When the point defect In<sub>Pt</sub> (6-fold site) in ZrPt<sub>2</sub>Se<sub>3</sub>Te<sub>3</sub> in Cm, No. 8 (x_In = 16.7%) is calculated with rev-vdW-DF2, the unit-cell parameter a is 13.73 angstrom, the lattice parameter b is 3.871 angstrom, the unit cell dimension c is 8.666 angstrom, the doped-site bond distance d<sub>avg</sub>, averaged over the 6 nearest neighbours is 2.867 angstrom and the change in cell volume per atom is 1.724 %.

When NaTh3 in Pm-3m is calculated with DFT (r2SCAN), the unit-cell parameter a is 5.024 angstrom.

When Hf3TiC2N2 in P4mm is calculated with DFT (PBE), the unit-cell parameter a is 3.217 angstrom and the unit cell dimension c is 9.060 angstrom.

We ran DFT (PBE) on SnSi<sub>7</sub>C<sub>8</sub> in Cm, No. 8 and found that its unit-cell parameter a is 21.43 angstrom, its lattice parameter b is 3.159 angstrom, its unit cell dimension c is 5.479 angstrom and its lattice angle β of the conventional cell is 104.8 degrees.